DFT results

orthorhombic indium titanate (No. 62) / r2SCAN / formation energy -2.40 eV per atom
rhombohedral Mo2BaK2O8 (No. 166) / r2SCAN / density 4.00 g/cm³ / energy above competing phases -5 meV/atom / cohesive energy 5.41 eV/atom
rhombohedral InPb2SbO6 (No. 146) / HSE06 / formation energy -1.30 eV per atom
cubic SnBa2 (No. 225) / HSE06 / calculated band gap 0.53 eV
cubic NbIrBa2O6 (No. 225) / r2SCAN+rVV10 / volume 13.2 Å³ per atom
hexagonal ZnLi2Si (No. 194) / r2SCAN+rVV10, from the optical spectrum / plasma energy of the free electrons 3.02 eV
trigonal TiTlSbO6 (No. 149) / HSE06 / calculated band gap 2.98 eV
orthorhombic ScB2C2 (No. 55) / r2SCAN / density 3.26 g/cm³ / energy above competing phases 4 meV/atom / cohesive energy 6.87 eV/atom / states at Fermi level 0.18 per eV per atom; vs measured: density 3.35 g/cm³ (from unit cell)
Sr3PbSe4 (I4/mmm) / an optimally tuned hybrid with spin-orbit coupling / calculated band gap 1.65 eV
tetragonal HfBa2Se4 (No. 139) / perturbation theory for the dielectric response (r2SCAN) / electronic permittivity behind the polarons 7.17
orthorhombic Na2AsH (No. 63) / G₀W₀@r2SCAN (with r2SCAN's spin-orbit coupling added) / calculated least direct gap by G0W0 with spin-orbit coupling 2.44 eV / calculated excess of the least direct gap over the band gap by G0W0 with spin-orbit coupling 0.00 eV
tetragonal Mg5Na4Se5Cl4 (No. 139) / r2SCAN, of the electrons alone, at long wavelengths / refractive index 2.011 / birefringence 0.175
rhombohedral lithium bismuthate (No. 161), temperature: 300 / Boltzmann equation in PET-MAD, on a structure that the potential relaxed and DFT didn't / share of the lattice thermal conductivity that is tunnelling between modes at 300 K by the Boltzmann equation in a learned potential 3 % / share of the heat-carrying phonons' scattering that is by four-phonon collisions at 300 K by the Boltzmann equation in a learned potential 8 % / free path beyond which half of the heat is carried at 300 K by the Boltzmann equation in a learned potential 36.0 nm
galena (lead(II) sulfide) (No. 225) / G₀W₀@r2SCAN (with r2SCAN's spin-orbit coupling added) / calculated least direct gap by G0W0 with spin-orbit coupling 0.50 eV
monoclinic Cu4NaKS4 (No. 10) / r2SCAN / least plasma energy over polarisations 0.62 eV / share of sunlight that a flat surface absorbs 65 % / ratio of the second-greatest to the greatest of the three principal plasma energies 0.65
Li3Mg2TaO6 (C2/c), no spin / r2SCAN / volume 9.2 Å³ per atom